| Formula | Space group | Case | Theory | Remark | Result | measured |
|---|---|---|---|---|---|---|
| m-hafnium oxide | - | copper interstitial migration, path: the lowest for long-range travel, charge +2 | r2SCAN | a rival form or path lies close; the supercell may bias an open shell's anisotropy; not checked against measurements | migration barrier at a hydrostatic volume change of -1.5% 3.265 eV; migration barrier at a hydrostatic volume change of +1.5% 3.032 eV; migration barrier at -2% biaxial strain in the (001) plane 3.188 eV; migration barrier at -1% strain under uniaxial stress along [100] 3.108 eV; migration barrier at +1% strain under uniaxial stress along [100] 3.189 eV | - |
| amorphous Si₄₀O₄₀N₁₈C₁₀H₁₄ cell representing SiOCN with 11 at.% H | - | reaction Si-N + H2O → Si-OH + H-N of one molecule with one Si-N bond, at one 1.75 Å bond picked for a low product, with the attacked Si bonded to 2 O and 2 N, and the leaving N to 3 Si at angles of 125° and 126° to the bond, at the transition state | r²SCAN+rVV10 | the glass is a bond-switching model | Bader charge of the attacked Si 3.18 e; Bader charge of the leaving N -2.14 e; Bader charge of the molecule's O -1.34 e; Bader charge of the transferred H 0.54 e | - |
| isolated neutral In–I diatomic system | - | energies in the center-of-mass system, collision at zero impact parameter, lowest state found | scalar-relativistic Hartree-Fock | not checked against measurements | distance of closest approach (at 1 eV) 2.131 Å; distance of closest approach (at 3 eV) 2.030 Å; distance of closest approach (at 10 eV) 1.824 Å; distance of closest approach (at 30 eV) 1.565 Å; distance of closest approach (at 100 eV) 1.260 Å; distance of closest approach (at 300 eV) 1.006 Å | - |
| amorphous Al2O3 with 7.2 OH per nm² | - | reaction O-H* + MoCl5 → O-MoCl4* + HCl at a full inhibitor layer of aniline (bound by aniline + OH* → C6H6N* + H2O; 4.5 per nm²), 1.11 nm² cell, gas at 10 Pa | transition-state theory on HSE06-D3(BJ)//r²SCAN+rVV10 | not checked against measurements; from a constrained structure, not a true saddle; its electronic state is in doubt; one patch of a glass that a learned potential made; the final products' energy is unknown; the slab has a lower form; with estimated vibrations | log10 of the net rate per site in s⁻¹, ignoring competing reactions (250 °C) -33.5; log10 of the net rate per site in s⁻¹, ignoring competing reactions (400 °C) -26.6; log10 of the net rate per site in s⁻¹, ignoring competing reactions (550 °C) -22.1 | - |
| organosilicate glass (SiCOH) with two methyl groups to three Si (modelled as Si27C18O45H54) | - | reaction Si-O + NH3 → Si-NH2 + H-O of one molecule with one Si-O bond, at one 1.63 Å bond picked as typical, with the attacked Si bonded to 3 O and 1 C, and the leaving O to 2 Si at an angle of 148° to the bond, with the molecule beside it, before it reacts | r²SCAN+rVV10 | the glass is a bond-switching model | distance from the attacked Si to the leaving O 1.64 Å; distance from the attacked Si to the molecule's N 3.62 Å; distance from the molecule's N to the transferred H 1.02 Å; distance from the leaving O to the transferred H 4.20 Å | - |
| dried a-SiO₂ with strained, exposed Si atoms and 1.4 free OH groups per nm² | - | Si atom (bonded to 3 C and N; one of 2 alike) of intact adsorbed SiMe3(NHSiMe3), surface concentration Γ = 0.69 nm⁻² | HSE06 ΔSCF on r²SCAN+rVV10 geometries | its lab check passed, but had no case like this; one small patch, and a learned potential made the glass; the surface is metastable, as it has a lower form | core-level Si 2p3/2 binding energy (from the vacuum level of the adsorbate-free surface, calibrated to one measured line) 107.19 eV; core-level Si 2p3/2 binding-energy shift (relative to the substrate's own line) -1.66 eV | - |
| gaseous Ni(O2CH)⁺ | - | cation of: (formato)nickel | ωB97M-V//ωB97X-D3(BJ) | - | ground-state spin multiplicity 3 | - |
| amorphous Ga2O3 | - | O atom (bonded to 4 Ga at 1.86 to 2.08 Å), defect-free, quenched sample 4 | LAK on r²SCAN geometries | such values missed their lab check; a learned potential made the glass | quadrupole coupling C_Q of ¹⁷O 4.21 MHz | - |
| gas-phase reaction Nb(N(CH3)2)5 → NbH(N(CH3)2)4 + CH3NCH2 | - | - | ωB97M-V//PBE0-D3(BJ) | not checked against measurements | reaction enthalpy at 298 K 151.5 kJ/mol | - |
| metathesis reaction WCl₆ + SiH(CH₃)₃ → WHCl₅ + SiCl(CH₃)₃ in the gas phase | - | - | PW6B95-D3(BJ)//ωB97X-D3(BJ) | not checked against measurements; part of the path wasn't followed, so the barrier may be higher | activation enthalpy at 298 K (from separated reactants, singlet path) 48.9 kJ/mol | - |
| Al–O bond scission in aqueous Al(OH)₂(H₂O)-OAl(OH)₂(H₂O), a molecular model of Al₂O₃, by H2O with the aid of NH₃ | - | hydrolysis in 1 M etchant with 3 extra explicit solvent waters | r²SCAN-D4/SMD//B3LYP-D4 | this method missed its lab check; includes the metal's uptake of water; the metal may hold too few waters; forms with a further bridge, which can be much lower, were left out | Gibbs energy of the reactant complex relative to the separated reactants (25 °C) -45.7 kJ/mol; Gibbs energy of the transition state relative to the separated reactants (Al-O breaks, 25 °C) -7.3 kJ/mol; Gibbs energy of the product complex relative to the separated reactants (25 °C) -30.0 kJ/mol | - |
| H₂* → 2 H* on H-precovered Ru(0001) (13.8 H/nm²) | - | lateral cell area: 1.02 nm² | harmonic transition-state theory on RPBE//rev-vdW-DF2 | - | log10 of the backward rate constant in s⁻¹ (300 °C, per site at unit coverages) 7.3; log10 of the reaction probability per collision from the gas (300 °C, if the layer doesn't block it) -2.1 | - |
| zinc blende Al₀.₇₅Sc₀.₂₅N co-doped with 2.08% Ca and 2.08% Hf on the cation sites | - | zero stress, one Al₃₄Sc₁₂HfCaN₄₈ special quasirandom structure (SQS) | r²SCAN+rVV10 | - | effective coordination number of Al 4.0; mean bond length of Al 1.910 Å; effective coordination number of Sc 4.0; mean bond length of Sc 2.067 Å; effective coordination number of Ca 4.0; mean bond length of Ca 2.229 Å | - |
| tungsten (W) | Im3̄m | substitutional ruthenium | PBEsol + defect scattering theory | - | residual resistivity in the dilute limit 4.73 μΩ cm per at.% | - |
| Ir | Fm-3m | (354) surface, unreconstructed, vicinal to (111) | PBEsol | not checked against measurements | work function 5.37 eV | Ir (fcc, Fm-3m): work function 5.3 eV (polycrystal) |
| a-GaZnO (Ga:Zn = 2:1) | - | Ga atom (bonded to 5 O at 1.87 to 2.04 Å), undefected host, quenched structure no. 2 | r2SCAN | such values missed their lab check; a learned potential made the glass | quadrupole coupling C_Q of ⁷¹Ga 9.5 MHz; field-gradient asymmetry η 0.88 | - |